Computed values

| crystal | case | functional | remark | result |
|---|---|---|---|---|
| nitrogen vacancy near the Si$_3$N$_4$/Si(001) interface | within non-crystalline Si$_3$N$_4$, 2.1 Å from interface no. 1 | DFT (r2SCAN) | one site in one model; one charge is only metastable; the defect moves or rebonds away from this site; the same calculation in HSE06 missed its lab check | transition level above valence band of Si (+1/0) 1.40 eV; transition level above valence band of Si (+1/-1) 1.19 eV |
| exchange reaction BBr$_3$(g) + TiCl$_4$(g) → BBr$_2$Cl(g) + TiBrCl$_3$(g) | - | ωB97M-V//ωB97X-D3(BJ) | not checked against measurements | transition-state enthalpy at 298 K (relative to the separated reactants, singlet path, step 1 of 2) 33.5 kJ/mol |
| α-AlF$_3$, (11-20) surface | reaction Al* + 3 F* + 2 HBr(g) → Al vacancy + AlFBr2(g) + 2 HF(g) at a top Al atom (originally bonded to 5 F), 1.39 nm² surface cell | RPBE//r2SCAN+rVV10 | r2SCAN+rVV10 missed its lab check on which materials etch | overall reaction energy per atom removed 2.62 eV |
| Mn at the symmetric Σ9 (221)[1-10] tilt GB in Mo (bcc) | with 1.12 solute atoms per square nanometre | DFT (r2SCAN) | this method missed its lab check | segregation energy from its most stable site in bulk Mo (negative if bound) (most stable site) -0.90 eV |
| amorphous phase of In-Ga-Zn-O with 2:3:1 cation stoichiometry | O atom (neighbours Ga at 1.86 Å (which has 4 O), In at 2.13 Å (5 O), In at 2.14 Å (6 O); 3.25 Å from the defect) at an O vacancy (charge +2; the missing O was bonded to 2 In and 1 Ga; nearest metals In at 2.1 Å, In at 2.4 Å, Ga at 2.8 Å, Ga at 3.1 Å and Zn at 3.3 Å) | LAK with a full core hole on r2SCAN geometries | such values missed their lab check; a learned potential made the glass; includes a lasting rearrangement of the glass | shift of the onset of the O K-edge absorption (relative to the same atom without the defect) -0.56 eV; shift of the centroid of the O K-edge absorption (relative to the same atom without the defect) 0.27 eV |
| cubic In$_2$O$_3$ | substitutional Zn on the In site, In(C2) site, charge 0, 1 unpaired electron | DFT (PBEsol) | its small supercell probably lowers the symmetry | distance from Zn to O (the 2 nearest O) 2.03 Å; distance from Zn to O (the 3rd nearest O) 2.15 Å; distance from Zn to O (the 4th nearest O) 2.17 Å; distance from Zn to O (the 5th to 6th nearest O) 2.21 Å |
| one Br atom on freestanding h-BN monolayer with a 4-atom nanopore (one N and its 3 nearest neighbours missing) | where the atom lands | HSE06-D3(BJ) on r2SCAN+rVV10 geometries | bonds of the sheet break open | net spin moment 1 μB; size of the largest atomic moment that opposes the main one (in its PAW sphere) 0.59 μB; size of the largest atomic moment (in its PAW sphere) 0.60 μB; calculated gap between the filled and empty levels at Γ (in a periodic sheet of 68 atoms) 2.02 eV |
| ferroelectric orthorhombic HfO$_2$ | vacancy on the O sublattice next to substitutional Sc on the Hf site, lowest-energy configuration for each charge state | hybrid DFT (HSE06) | not checked against measurements | change in formation energy at a hydrostatic volume change of -1.5% (charge +1, Fermi level at the valence band top) 1 meV; change in formation energy at a hydrostatic volume change of +1.5% (charge +1, Fermi level at the valence band top) -12 meV; change in formation energy at -2% biaxial strain in the (001) plane (charge +1, Fermi level at the valence band top) -110 meV; change in formation energy at +2% biaxial strain in the (001) plane (charge +1, Fermi level at the valence band top) 38 meV; change in formation energy at -1% strain under uniaxial stress along [100] (charge +1, Fermi level at the valence band top) -14 meV; change in formation energy at +1% strain under uniaxial stress along [100] (charge +1, Fermi level at the valence band top) 5 meV |